Q: What does transition-state theory on optB88-vdW//r²SCAN+rVV10 give for the reaction [C4H9S]* + MoOCl4 → Cl* + [C4H9S]MoOCl3* at a full inhibitor layer of butanethiol (bound by BuSH → C4H9S* + ½ H2; 6.1 per nm²) on bare W(110) slab (1.48 nm² cell, gas at 10 Pa) (remark: not checked against measurements; each molecule is taken to wait as the bound ion; from a constrained structure, not a true saddle; the adsorbed precursor is ionized, so this holds only at about one per cell; the top may be a constrained point on the way into the layer; with estimated vibrations)?
A: The lg(k/s⁻¹) for the reaction starting from the adsorbed state, 400 °C is -11.4.

Q: What does transition-state theory on optB88-vdW//r²SCAN+rVV10 give for the reaction O-[C3H9Si]* + HfI4 → O-HfI3* + [C3H9Si]I at a full inhibitor layer of (dimethylamino)trimethylsilane (bound by SiMe3(NMe2) + H* → SiC3H9* + C2H7N; 2.5 per nm²) on a-HfO₂ (6.7 OH/nm²) (1.19 nm² cell, gas at 10 Pa) (remark: not checked against measurements; one patch of a glass that a learned potential made; with estimated vibrations)?
A: The lg(k/s⁻¹) for the reaction starting from the adsorbed state, 250 °C is -5.7.

Task: estimate the transition-state theory on r²SCAN+rVV10 result for Si2Cl6 adsorbed on a full inhibitor layer of aniline (bound by aniline → C6H6N* + ½ H2; 4.5 per nm²), less one molecule per cell, on bare TiN(100) (1.78 nm² cell, gas at 10 Pa) (remark: not checked against measurements; it binds more strongly between the inhibitors; rates may be too high at low temperature; with estimated vibrations).
Answer: log10 of the equilibrium site occupancy (fraction of sites) by the intact molecule at 400 °C, neglecting reactions -9.8

Task: estimate the transition-state theory on r²SCAN+rVV10 result for the reaction O-H* + CoCp(CO)2 → O-Co(CO)2* + CpH (CoCp(CO)2 = dicarbonyl(cyclopentadienyl)cobalt) at a full inhibitor layer of acetic acid (bound by AcOH + OH* → C2H3O2* + H2O; 0.7 per nm²) on methylated amorphous SiO₂ with 2.8 Si-CH₃/nm² and 1.4 OH/nm² (model of SiOCH) (1.45 nm² cell, gas at 10 Pa) (remark: not checked against measurements; one patch of a glass that a learned potential made; the slab may have a lower form; with estimated vibrations).
Answer: log10 of the attempt frequency for reaction from the adsorbed state in s⁻¹ at 250 °C 12.3 and lg(k/s⁻¹) for the reaction starting from the adsorbed state, 250 °C -11.6

Q: What does transition-state theory on rev-vdW-DF2//r²SCAN+rVV10 give for tetrakis(dimethylamido)hafnium adsorbed on a full inhibitor layer of butyl(dimethylamino)dimethylsilane (bound by SiMe2(nBu)(NMe2) → SiC8H20N* + ½ H2; 1.9 per nm²), less one molecule per cell, on bare Ru(0001) slab (1.57 nm² cell, gas at 10 Pa) (remark: not checked against measurements; the inhibitors move aside, over an unknown barrier; with estimated vibrations)?
A: The log10 of the equilibrium site occupancy (fraction of sites) by the intact molecule at 250 °C, neglecting reactions is -1.7.

Task: estimate the optB88-vdW//r²SCAN+rVV10 result for the reaction Mo(C6H6)2 → Mo(C6H6)* + C6H6* on bare Cu(111) slab (0.88 nm² cell) (remark: r2SCAN+rVV10 missed its lab check on barriers; a lower path may exist; crowded by its periodic images).
Answer: barrier height measured from the adsorbed state 1.86 eV